Computed values

Within r²SCAN, tetragonal U2ScTiSi2 [P4/nmm, No. 129] is found to have a cell volume per atom of 19 Å^3/atom.